Relaxed structures from a DFT study of a Ge dangling bond (backed by three O) near the interface of GeO2 on Ge(001)

They can include metastable forms and reference structures, such as a clean host or a free molecule. Learned potentials proposed many of the starting structures, and made any amorphous part.

A reaction's end (Ge124H7O64, net moment 1 μB), relaxed in r2SCAN:
195
Lattice="11.3532 0 0 0 11.3532 0 0.4811 -0.3806 28.5721" pbc="T T T"
O 5.054 4.785 0.149
H 4.39 9.344 0.133
O 5.782 0.529 0.541
O 3.18 2.836 0.831
O 8.619 8.22 0.79
H 11.15 5.414 0.973
Ge 7.173 1.333 1.331
Ge 2.065 7.44 1.28
Ge 9.809 9.454 1.327
Ge 2.017 1.646 1.48
Ge 4.287 4.029 1.561
Ge 10.242 4.374 1.621
Ge 3.887 9.177 1.556
Ge 7.479 7.143 1.696
Ge 8.633 11.184 2.649
Ge 0.235 8.383 2.681
Ge 3.1 11.193 2.747
Ge 0.231 2.731 2.801
Ge 2.958 5.651 2.781
Ge 5.914 2.773 2.867
Ge 5.777 8.386 2.896
Ge 8.757 5.617 3.063
Ge 10.087 1.257 4.113
Ge 4.501 1.262 4.22
Ge 1.592 4.201 4.234
Ge 1.551 9.885 4.168
Ge 7.231 9.87 4.209
Ge 7.282 4.157 4.336
Ge 4.435 6.913 4.296
Ge 10.245 7.062 4.302
Ge 3.049 2.734 5.583
Ge 8.737 2.69 5.624
Ge 2.992 8.427 5.594
Ge 8.709 8.47 5.608
Ge 0.141 11.258 5.612
Ge 5.846 5.548 5.733
Ge 0.229 5.588 5.713
Ge 5.887 11.261 5.693
Ge 1.59 1.336 7.002
Ge 7.299 7.029 7.039
Ge 4.428 9.821 7.04
Ge 7.315 1.317 7.089
Ge 4.426 4.115 7.102
Ge 10.13 4.141 7.055
Ge 1.639 7.014 7.096
Ge 10.1 9.855 7.078
Ge 3.002 -0.091 8.418
Ge 8.699 5.587 8.433
Ge 8.709 -0.091 8.521
Ge 0.207 2.738 8.467
Ge 5.877 2.723 8.49
Ge 3.041 5.58 8.509
Ge 0.181 8.42 8.472
Ge 5.864 8.418 8.466
Ge 4.419 1.302 9.864
Ge 10.153 1.329 9.911
Ge 1.604 4.151 9.913
Ge 7.292 4.186 9.864
Ge 4.473 6.998 9.913
Ge 10.106 6.985 9.88
Ge 1.618 9.84 9.86
Ge 7.263 9.837 9.912
Ge 0.223 -0.121 11.297
Ge 5.798 -0.109 11.301
Ge 3.041 2.723 11.316
Ge 8.731 2.801 11.269
Ge 5.875 5.556 11.316
Ge 11.522 5.577 11.303
Ge 3.046 8.45 11.289
Ge 8.687 8.398 11.308
Ge 7.224 1.405 12.587
Ge 1.651 1.264 12.735
Ge 1.611 7.018 12.662
Ge 7.262 6.98 12.741
Ge 10.149 9.811 12.695
Ge 4.444 4.157 12.75
Ge 10.127 4.171 12.764
Ge 4.407 9.845 12.794
Ge 8.643 -0.032 13.892
Ge 0.241 2.693 14.095
Ge 2.988 5.606 14.098
Ge 0.244 8.388 14.145
Ge 5.872 2.727 14.157
Ge 8.704 5.616 14.177
Ge 5.809 8.377 14.161
Ge 3.016 -0.105 14.293
Ge 7.335 9.871 15.328
Ge 10.085 1.247 15.368
Ge 1.647 4.126 15.506
Ge 7.277 4.178 15.571
Ge 4.301 7.021 15.624
Ge 10.199 6.966 15.595
Ge 4.545 1.271 15.672
Ge 1.571 9.782 15.734
Ge 9.183 8.955 16.586
Ge 10.906 10.774 16.732
Ge 8.959 2.877 16.768
Ge 3.358 3.046 16.921
Ge 11.367 5.253 16.913
Ge 5.659 5.462 16.898
Ge 6.037 11.122 16.921
O 10.128 4.061 17.334
Ge 2.958 8.384 17.268
O 4.503 4.268 17.549
H 6.91 0.595 17.86
O 6.413 6.416 18.21
O 8.406 8.854 18.198
O 8.444 2.132 18.305
H 0.593 5.591 18.268
O 10.813 0.17 18.362
O 2.548 2.466 18.395
Ge 4.693 9.708 18.384
O 2.103 7.391 18.558
O 3.918 11.06 19.246
O 10.666 7.475 19.325
O 6.699 3.861 19.548
O 1.122 9.702 19.634
Ge 9.201 8.402 19.679
O 5.487 8.729 19.652
Ge 8.211 2.983 19.797
Ge 6.365 7.222 19.763
Ge 0.958 7.967 19.761
Ge 11.107 10.767 19.895
Ge 2.615 2.983 20.055
O 9.591 3.977 20.158
O 3.816 4.224 20.308
O 1.105 3.753 20.447
O 7.96 7.489 20.479
O 9.756 9.833 20.539
Ge 5.491 4.403 20.716
Ge 3.936 0.21 20.9
O 11.591 0.674 20.966
O 5.684 6.123 20.97
O 2.909 1.603 21.085
O 8.007 1.866 21.129
Ge 10.929 3.866 21.266
O 5.578 0.608 21.361
O 1.229 7.555 21.445
O 3.409 10.241 21.906
Ge 6.537 1.872 22.077
O 10.824 5.395 22.06
O 5.844 3.478 22.164
O 10.672 2.7 22.538
O 5.61 8.426 22.544
Ge 11.297 1.081 22.63
Ge 11.729 6.703 22.722
O 10.101 -0.023 23.224
Ge 4.327 9.472 23.168
O 3.349 2.961 23.62
O 7.637 6.396 23.59
O 10.393 7.535 23.558
O 1.35 0.961 23.658
O 6.921 1.481 23.722
Ge 6.041 7.139 23.681
O 4.607 6.091 23.837
O 1.621 6.181 23.842
H 3.935 3.579 24.074
O 3.14 8.561 24.071
O 4.941 10.771 24.184
Ge 9.155 6.693 24.502
Ge 3.126 6.858 24.482
O 7.856 10.264 24.471
Ge 6.503 0.036 24.59
Ge 2.106 2.234 24.59
O 0.814 3.392 24.839
Ge 9.463 10.906 24.769
O 9.904 5.165 24.987
O 5.953 8.141 25.134
O 10.394 9.721 25.575
O 9.299 1.014 25.778
Ge 11.184 4.371 25.854
O 8.668 7.566 25.947
O 2.819 1.586 26.042
O 3.061 6.528 26.191
O 6.506 0.58 26.265
H 8.489 0.983 26.324
H 9.993 2.216 26.279
O 1.604 10.351 26.363
Ge 7.03 7.939 26.481
O 0.547 7.754 26.707
O 10.317 3.038 26.813
Ge 11.544 9.444 26.847
Ge 2.65 0.187 27.074
O 0.711 5.117 27.132
O 6.349 6.562 27.288
Ge 1.725 6.596 27.376
O 6.904 9.403 27.429
O 4.185 10.74 27.354
Ge 5.919 10.868 27.535
O 8.161 4.416 27.698
Ge 9.311 3.28 28.372
O 10.878 9.862 28.408
O 1.821 0.641 28.537
O 8.528 1.704 28.515
Ge 6.943 5.44 28.498

A reaction's end (Ge124H7O64, net moment 1 μB), relaxed in r2SCAN:
195
Lattice="11.3532 0 0 0 11.3532 0 0.4811 -0.3806 28.5721" pbc="T T T"
O 10.757 10.107 0.018
H 4.37 9.363 0.136
O 5.038 4.871 0.163
O 5.776 0.552 0.526
O 3.201 2.859 0.839
O 8.671 8.242 0.787
H 11.185 5.409 0.948
Ge 7.178 1.324 1.327
Ge 2.037 7.466 1.283
Ge 9.871 9.434 1.406
Ge 2.024 1.67 1.466
Ge 4.295 4.067 1.566
Ge 10.263 4.38 1.597
Ge 3.876 9.186 1.561
Ge 7.506 7.168 1.67
Ge 3.095 11.206 2.74
Ge 8.639 11.182 2.652
Ge 0.24 2.744 2.802
Ge 2.949 5.669 2.789
Ge 0.255 8.366 2.769
Ge 5.925 2.785 2.853
Ge 5.785 8.392 2.881
Ge 8.773 5.625 3.041
Ge 10.096 1.262 4.108
Ge 4.509 1.271 4.207
Ge 1.604 4.202 4.243
Ge 1.569 9.901 4.195
Ge 7.242 9.862 4.208
Ge 7.3 4.164 4.322
Ge 4.448 6.916 4.292
Ge 10.249 7.036 4.337
Ge 3.058 2.731 5.586
Ge 8.747 2.694 5.62
Ge 3.014 8.432 5.6
Ge 8.712 8.461 5.618
Ge 0.147 11.269 5.622
Ge 0.237 5.568 5.735
Ge 5.863 5.55 5.726
Ge 5.894 11.26 5.684
Ge 1.598 1.339 7.01
Ge 7.305 7.024 7.048
Ge 4.442 9.824 7.045
Ge 7.321 1.318 7.081
Ge 4.439 4.117 7.094
Ge 10.135 4.129 7.07
Ge 1.65 7.015 7.094
Ge 10.106 9.855 7.077
Ge 3.009 -0.094 8.42
Ge 8.706 5.583 8.439
Ge 8.711 -0.092 8.518
Ge 0.212 2.731 8.479
Ge 5.883 2.721 8.486
Ge 3.049 5.577 8.506
Ge 0.187 8.418 8.47
Ge 5.871 8.416 8.471
Ge 4.425 1.301 9.863
Ge 10.155 1.322 9.915
Ge 1.61 4.151 9.912
Ge 7.295 4.182 9.865
Ge 4.478 6.995 9.914
Ge 10.113 6.982 9.879
Ge 1.623 9.838 9.859
Ge 7.269 9.835 9.913
Ge 0.225 -0.129 11.299
Ge 5.803 -0.111 11.299
Ge 3.044 2.72 11.313
Ge 8.732 2.797 11.27
Ge 5.878 5.552 11.318
Ge 11.527 5.573 11.302
Ge 3.047 8.443 11.289
Ge 8.693 8.394 11.306
Ge 7.225 1.402 12.589
Ge 1.653 1.26 12.732
Ge 4.442 4.152 12.748
Ge 1.611 7.014 12.661
Ge 7.27 6.974 12.738
Ge 10.15 9.805 12.696
Ge 10.13 4.168 12.762
Ge 4.411 9.841 12.787
Ge 8.646 -0.035 13.891
Ge 0.242 2.688 14.094
Ge 2.985 5.6 14.095
Ge 0.24 8.378 14.145
Ge 5.866 2.723 14.155
Ge 8.71 5.611 14.181
Ge 5.815 8.372 14.152
Ge 3.016 -0.112 14.286
Ge 7.335 9.868 15.322
Ge 10.087 1.242 15.371
Ge 1.642 4.123 15.507
Ge 7.272 4.173 15.566
Ge 4.307 7.016 15.609
Ge 10.201 6.963 15.608
Ge 4.54 1.266 15.668
Ge 1.57 9.776 15.721
Ge 9.183 8.959 16.585
Ge 10.916 10.773 16.734
Ge 8.944 2.866 16.761
Ge 3.352 3.041 16.919
Ge 11.359 5.235 16.926
Ge 5.658 5.46 16.893
Ge 6.027 11.111 16.914
Ge 2.951 8.363 17.242
O 10.097 4.062 17.331
O 4.509 4.254 17.537
H 6.892 0.579 17.865
O 6.398 6.425 18.206
O 8.392 8.874 18.193
O 8.44 2.122 18.303
H 0.578 5.517 18.296
O 10.864 0.158 18.374
O 2.529 2.478 18.395
Ge 4.67 9.701 18.37
O 2.082 7.313 18.477
O 3.913 11.074 19.223
O 10.626 7.432 19.272
O 6.708 3.877 19.538
O 5.472 8.739 19.645
O 1.143 9.601 19.563
Ge 0.937 7.872 19.689
Ge 9.196 8.399 19.662
Ge 8.21 2.982 19.791
Ge 6.354 7.234 19.757
Ge 11.175 10.707 19.88
Ge 2.624 2.994 20.054
O 9.607 3.944 20.185
O 3.804 4.264 20.268
O 1.101 3.707 20.502
O 7.949 7.504 20.473
O 9.8 9.808 20.524
Ge 5.48 4.418 20.688
Ge 3.947 0.21 20.881
O 0.416 0.545 20.976
O 5.678 6.132 20.963
O 2.997 1.648 21.096
O 7.987 1.867 21.121
Ge 10.921 3.763 21.316
O 5.594 0.57 21.367
O 1.195 7.418 21.361
O 3.396 10.241 21.871
Ge 6.51 1.878 22.054
O 5.809 3.477 22.131
O 10.825 5.244 22.201
O 10.62 2.5 22.493
O 5.594 8.428 22.521
Ge 11.425 0.955 22.631
Ge 11.715 6.639 22.696
Ge 4.324 9.492 23.139
O 10.437 11.011 23.262
O 10.387 7.511 23.508
O 1.493 1.03 23.63
O 3.354 3.123 23.645
O 7.608 6.397 23.579
O 6.928 1.531 23.712
Ge 6.025 7.164 23.682
O 1.628 6.195 23.815
O 4.594 6.123 23.871
H 3.912 3.767 24.099
O 3.135 8.601 24.055
O 4.955 10.809 24.118
O 7.905 10.365 24.375
Ge 9.136 6.7 24.466
Ge 3.102 6.902 24.482
Ge 6.505 0.064 24.582
H 8.666 1.847 24.597
Ge 2.134 2.337 24.595
Ge 9.493 -0.325 24.72
O 0.779 3.434 24.816
O 9.806 5.149 24.989
O 5.979 8.204 25.109
O 9.328 1.405 25.159
Ge 11.13 4.394 25.837
O 8.704 7.686 25.858
O 2.853 1.681 26.043
O 10.124 10.244 26.105
O 6.448 0.6 26.238
H 9.899 2.308 26.152
O 2.984 6.596 26.188
O 1.564 10.477 26.302
O 0.475 7.909 26.446
Ge 7.065 7.986 26.449
O 10.3 3.025 26.787
Ge 11.536 9.569 26.88
Ge 2.652 0.263 27.047
O 0.591 5.245 27.086
O 6.444 6.547 27.197
Ge 1.582 6.756 27.299
O 6.879 9.416 27.433
O 4.16 10.772 27.358
Ge 5.905 10.894 27.519
O 8.142 4.36 27.715
Ge 9.324 3.246 28.366
O 1.819 0.722 28.508
O 8.596 1.658 28.547
Ge 6.967 5.459 28.473

A reaction's end (Ge124H7O64, net moment 1 μB), relaxed in r2SCAN:
195
Lattice="11.3532 0 0 0 11.3532 0 0.4811 -0.3806 28.5721" pbc="T T T"
O 5.027 4.828 0.131
H 4.335 9.306 0.062
O 5.796 0.558 0.546
O 3.183 2.825 0.828
O 8.627 8.227 0.793
H 11.159 5.427 1.026
Ge 7.21 1.34 1.309
Ge 2.036 7.441 1.291
Ge 1.991 1.641 1.429
Ge 9.806 9.455 1.37
Ge 4.296 4.022 1.531
Ge 3.87 9.171 1.494
Ge 10.205 4.373 1.585
Ge 7.48 7.122 1.656
Ge 0.215 8.372 2.707
Ge 3.059 11.174 2.716
Ge 8.61 11.177 2.66
Ge 0.203 2.735 2.763
Ge 5.929 2.768 2.836
Ge 2.953 5.632 2.75
Ge 5.751 8.356 2.854
Ge 8.749 5.608 3.054
Ge 10.082 1.253 4.093
Ge 4.501 1.245 4.169
Ge 1.571 4.186 4.202
Ge 7.2 9.849 4.184
Ge 1.541 9.871 4.17
Ge 7.272 4.155 4.322
Ge 4.413 6.903 4.275
Ge 10.232 7.033 4.308
Ge 3.038 2.716 5.544
Ge 8.724 2.68 5.609
Ge 2.983 8.414 5.592
Ge 8.69 8.453 5.59
Ge 0.122 11.247 5.6
Ge 5.824 5.535 5.714
Ge 0.218 5.56 5.706
Ge 5.866 11.244 5.67
Ge 1.582 1.323 6.975
Ge 10.116 4.12 7.047
Ge 7.282 7.013 7.019
Ge 4.418 9.81 7.031
Ge 7.3 1.3 7.066
Ge 4.41 4.093 7.076
Ge 1.625 6.993 7.083
Ge 10.081 9.841 7.059
Ge 2.99 -0.102 8.403
Ge 8.682 5.57 8.418
Ge 8.691 -0.108 8.506
Ge 0.195 2.716 8.452
Ge 5.862 2.703 8.471
Ge 3.025 5.553 8.494
Ge 0.16 8.4 8.455
Ge 5.855 8.405 8.452
Ge 7.277 4.167 9.847
Ge 1.602 9.825 9.838
Ge 4.405 1.288 9.852
Ge 10.139 1.309 9.895
Ge 1.591 4.128 9.9
Ge 4.465 6.976 9.891
Ge 10.086 6.968 9.865
Ge 7.253 9.819 9.903
Ge 0.21 -0.139 11.283
Ge 5.787 -0.126 11.287
Ge 3.03 2.706 11.309
Ge 8.715 2.78 11.253
Ge 5.864 5.539 11.304
Ge 11.504 5.554 11.283
Ge 3.031 8.427 11.263
Ge 8.676 8.381 11.303
Ge 7.21 1.388 12.578
Ge 1.598 6.995 12.635
Ge 1.638 1.243 12.724
Ge 4.434 4.142 12.741
Ge 10.115 4.15 12.747
Ge 7.251 6.959 12.733
Ge 10.14 9.798 12.686
Ge 4.395 9.823 12.772
Ge 8.635 -0.043 13.884
Ge 11.58 2.674 14.084
Ge 2.974 5.592 14.084
Ge 0.242 8.368 14.123
Ge 5.795 8.357 14.149
Ge 5.86 2.714 14.152
Ge 8.695 5.59 14.167
Ge 3.005 -0.131 14.278
Ge 7.325 9.854 15.31
Ge 10.075 1.232 15.368
Ge 1.637 4.107 15.491
Ge 7.275 4.155 15.571
Ge 4.285 7.006 15.614
Ge 10.198 6.951 15.569
Ge 4.53 1.253 15.657
Ge 1.572 9.75 15.721
Ge 9.18 8.936 16.563
Ge 10.911 10.749 16.71
Ge 8.957 2.861 16.785
Ge 3.342 3.025 16.918
Ge 11.366 5.246 16.899
Ge 5.654 5.452 16.88
Ge 6.035 11.115 16.901
O 10.105 4.08 17.317
Ge 2.96 8.37 17.282
O 4.514 4.234 17.512
H 6.919 0.606 17.817
H 0.599 5.59 18.247
O 6.374 6.458 18.168
O 8.411 8.814 18.169
O 10.868 0.142 18.332
O 8.485 2.141 18.34
O 2.514 2.476 18.388
Ge 4.7 9.717 18.384
O 2.11 7.372 18.563
O 3.94 11.078 19.233
O 10.68 7.46 19.324
O 6.78 3.932 19.535
O 5.523 8.762 19.644
Ge 6.372 7.236 19.741
Ge 9.217 8.395 19.658
O 1.147 9.67 19.661
Ge 8.273 3.026 19.825
Ge 0.971 7.937 19.785
Ge 11.145 10.762 19.886
Ge 2.633 2.974 20.059
O 9.672 3.994 20.195
O 3.862 4.2 20.234
O 7.974 7.475 20.45
O 1.154 3.769 20.507
O 9.756 9.848 20.479
Ge 5.521 4.426 20.676
Ge 3.999 0.227 20.894
O 11.641 0.696 20.915
O 5.653 6.149 20.923
O 2.942 1.595 21.078
O 8.046 1.921 21.156
O 5.639 0.68 21.292
Ge 10.979 3.824 21.344
O 1.245 7.492 21.455
O 3.532 10.232 21.889
Ge 6.561 1.93 22.084
O 5.868 3.538 22.138
O 10.904 5.317 22.218
Ge 11.361 0.996 22.622
O 10.69 2.605 22.553
O 5.715 8.409 22.568
Ge 0.445 6.675 22.795
O 10.416 10.968 23.111
Ge 4.461 9.507 23.172
O 1.426 0.992 23.643
O 3.419 2.96 23.597
O 10.482 7.526 23.644
O 6.913 1.594 23.736
O 7.729 6.403 23.69
Ge 6.148 7.177 23.762
O 1.738 6.25 23.901
H 3.971 3.613 24.047
O 4.704 6.147 23.968
O 3.26 8.636 24.099
O 5.083 10.82 24.144
O 7.986 10.375 24.403
Ge 3.219 6.949 24.549
Ge 6.631 0.118 24.6
Ge 2.154 2.275 24.576
Ge 9.255 6.681 24.609
Ge 9.624 10.968 24.67
O 0.967 3.515 24.889
O 9.639 1.307 25.047
O 10.019 5.198 25.146
O 6.082 8.241 25.168
H 9.9 1.643 25.921
O 10.275 9.894 25.853
O 2.883 1.57 26.005
Ge 11.258 4.307 26
O 8.76 7.591 26.033
H 4.183 4.152 26.212
O 6.543 0.613 26.274
O 3.123 6.74 26.289
O 1.657 10.306 26.371
Ge 7.121 7.982 26.533
O 0.508 7.789 26.837
O 10.455 3.016 26.906
Ge 11.564 9.504 26.932
Ge 2.701 0.182 27.031
O 0.874 5.148 27.2
O 6.404 6.573 27.267
Ge 1.753 6.671 27.41
O 4.23 10.748 27.381
O 6.932 9.412 27.523
Ge 5.973 10.901 27.521
O 8.139 4.336 27.679
Ge 9.373 3.238 28.29
Ge 6.969 5.409 28.45
O 1.838 0.647 28.479
O 8.646 1.645 28.548
O 11.022 9.894 28.551

A reaction's end (Ge124H7O64, net moment 1 μB), relaxed in r2SCAN:
195
Lattice="11.3532 0 0 0 11.3532 0 0.4811 -0.3806 28.5721" pbc="T T T"
O 4.967 4.866 0.123
H 4.339 9.266 0.062
O 5.778 0.575 0.605
O 3.148 2.806 0.823
O 8.558 8.204 0.788
H 11.131 5.41 1.008
Ge 7.212 1.357 1.328
Ge 2.018 7.416 1.281
Ge 9.74 9.451 1.307
Ge 1.968 1.627 1.462
Ge 4.262 4.017 1.51
Ge 10.169 4.338 1.518
Ge 3.851 9.149 1.488
Ge 7.434 7.082 1.652
Ge 0.184 8.383 2.65
Ge 3.055 11.16 2.722
Ge 8.594 11.168 2.656
Ge 0.169 2.734 2.756
Ge 5.908 2.784 2.829
Ge 2.926 5.615 2.752
Ge 5.722 8.331 2.857
Ge 8.733 5.574 3.021
Ge 10.062 1.246 4.091
Ge 4.49 1.244 4.164
Ge 1.536 4.182 4.199
Ge 7.176 9.837 4.173
Ge 1.514 9.861 4.152
Ge 7.252 4.156 4.321
Ge 4.383 6.889 4.279
Ge 10.206 7.03 4.261
Ge 3.014 2.711 5.536
Ge 8.699 2.673 5.605
Ge 2.951 8.405 5.585
Ge 8.669 8.44 5.571
Ge 0.105 11.241 5.593
Ge 5.805 5.532 5.717
Ge 0.189 5.571 5.689
Ge 5.85 11.24 5.664
Ge 1.562 1.319 6.971
Ge 10.093 4.124 7.035
Ge 7.263 7.014 7.016
Ge 4.392 9.809 7.02
Ge 10.059 9.831 7.047
Ge 7.28 1.294 7.066
Ge 4.388 4.088 7.071
Ge 1.597 6.99 7.08
Ge 2.97 -0.104 8.401
Ge 0.175 2.72 8.443
Ge 8.661 5.569 8.416
Ge 5.833 8.408 8.446
Ge 8.673 -0.114 8.5
Ge 5.84 2.699 8.469
Ge 3.002 5.551 8.488
Ge 11.49 8.399 8.454
Ge 7.255 4.166 9.845
Ge 1.581 9.825 9.837
Ge 4.384 1.287 9.853
Ge 10.121 1.309 9.887
Ge 1.57 4.129 9.899
Ge 4.442 6.978 9.885
Ge 10.065 6.968 9.867
Ge 7.231 9.82 9.901
Ge 8.697 2.779 11.25
Ge 0.192 -0.135 11.281
Ge 5.767 -0.124 11.289
Ge 3.01 2.71 11.311
Ge 5.843 5.542 11.3
Ge 11.486 5.557 11.286
Ge 3.012 8.429 11.264
Ge 8.655 8.384 11.304
Ge 7.193 1.388 12.579
Ge 1.58 7.001 12.641
Ge 1.618 1.249 12.726
Ge 4.417 4.148 12.743
Ge 10.094 4.152 12.748
Ge 7.228 6.963 12.732
Ge 10.122 9.804 12.687
Ge 4.375 9.827 12.775
Ge 8.617 -0.041 13.889
Ge 11.56 2.678 14.089
Ge 2.959 5.6 14.09
Ge 11.578 8.38 14.131
Ge 5.849 2.72 14.152
Ge 8.672 5.595 14.166
Ge 5.775 8.362 14.154
Ge 2.986 -0.122 14.281
Ge 7.31 9.853 15.318
Ge 10.052 1.24 15.377
Ge 1.623 4.112 15.494
Ge 7.258 4.162 15.579
Ge 4.266 7.017 15.627
Ge 10.176 6.955 15.567
Ge 4.519 1.261 15.658
Ge 1.552 9.769 15.734
Ge 9.161 8.934 16.577
Ge 10.879 10.756 16.724
Ge 8.946 2.876 16.799
Ge 6.03 -0.224 16.903
Ge 3.332 3.034 16.921
Ge 11.354 5.259 16.896
Ge 5.634 5.457 16.89
O 10.113 4.076 17.333
Ge 2.955 8.406 17.294
O 4.483 4.254 17.535
H 6.922 0.626 17.806
H 0.592 5.641 18.232
O 6.378 6.443 18.178
O 8.408 8.817 18.193
O 10.775 0.15 18.348
O 8.462 2.159 18.353
O 2.519 2.466 18.391
Ge 4.708 9.734 18.4
O 2.104 7.442 18.598
O 3.965 -0.255 19.259
O 10.691 7.494 19.361
O 6.727 3.908 19.566
Ge 6.356 7.222 19.749
Ge 9.201 8.389 19.687
O 5.516 8.753 19.651
O 1.102 9.757 19.691
Ge 8.238 3.033 19.84
Ge 0.97 8.018 19.817
Ge 11.057 10.796 19.91
Ge 2.598 2.968 20.061
O 9.61 4.044 20.193
O 3.84 4.165 20.308
O 1.109 3.779 20.44
O 7.959 7.453 20.462
O 9.711 9.84 20.535
Ge 5.5 4.418 20.73
Ge 3.962 0.247 20.92
O 5.623 6.148 20.937
O 11.454 0.752 20.954
O 2.836 1.565 21.071
O 8.037 1.923 21.177
Ge 10.955 3.925 21.3
O 5.589 0.722 21.354
O 1.279 7.612 21.49
O 3.503 10.234 21.895
Ge 6.567 1.934 22.13
O 10.908 5.46 22.088
O 5.902 3.555 22.201
Ge 11.202 1.12 22.644
O 10.684 2.781 22.58
O 5.723 8.455 22.593
Ge 0.473 6.74 22.789
O 9.969 0.063 23.24
Ge 4.431 9.52 23.181
O 1.242 0.936 23.675
O 3.454 2.731 23.695
O 7.754 6.466 23.745
O 10.516 7.573 23.655
O 6.961 1.557 23.779
Ge 6.182 7.257 23.806
O 1.766 6.236 23.862
O 4.761 6.191 24.025
O 3.253 8.626 24.108
O 5.028 10.847 24.151
H 4.154 3.078 24.311
Ge 2.095 2.165 24.595
Ge 9.3 6.748 24.643
Ge 3.221 6.939 24.562
Ge 6.566 0.104 24.668
O 7.932 10.361 24.663
Ge 9.543 -0.239 24.933
O 0.974 3.489 24.85
H 5.327 4.599 24.973
O 10.055 5.244 25.127
H 6.127 3.305 25.248
O 6.096 8.311 25.211
O 5.267 3.72 25.375
O 10.573 9.816 25.511
Ge 11.253 4.264 25.965
O 2.691 1.44 26.069
O 8.801 7.679 26.058
O 6.424 0.685 26.314
O 3.09 6.715 26.291
Ge 7.152 8.041 26.567
O 1.765 10.03 26.588
O 10.362 2.974 26.767
O 11.758 7.656 26.901
Ge 11.526 9.385 26.894
Ge 2.646 0.075 27.122
O 0.891 5.047 27.191
O 6.443 6.596 27.242
Ge 1.725 6.593 27.417
O 4.22 10.746 27.47
O 8.077 4.29 27.643
O 6.949 9.467 27.56
Ge 5.952 10.937 27.58
Ge 9.349 3.193 28.194
Ge 6.939 5.391 28.423
O 10.754 9.877 28.389
O 8.614 1.615 28.523
O 1.775 0.566 28.558
